Sr2Ag4ZnSn3 [C222], Eu substituting for Sr, 1 in 6 by PET-OMat-S (machine-learned potential) → substitution energy E_sub -0.03 eV